Simulation summary

Crystal  Space group  Theory  Result
NeIr4P12  Im-3  r²SCAN  mass density 7.37 g cm⁻³; signed distance to the hull of all other phases (positive above) 14 meV atom⁻¹; cohesive energy 4.76 eV per atom
Pd₆Sb₂As  P6̄2m, hexagonal  r²SCAN  net magnetic moment μ 0.00 μ_B/atom
W₂Os₂Al₁₁  P1̄, triclinic  r²SCAN  majority-minus-minority spin polarisation of the current 0.0 %; lowest Drude plasma frequency in any crystal direction 1.22 eV; largest principal plasma frequency 2.11 eV; resistivity scaling figure of merit ρ0 × λ 45.0 10⁻¹⁶ Ω m²; minimum ρλ over the transport axes 30.3 10⁻¹⁶ Ω m²; worst-axis ρλ product 76.6 10⁻¹⁶ Ω m²
Tl₂BaMo₂O₈  R3̄m, rhombohedral  r²SCAN  mean atomic volume 18.0 Å³ per atom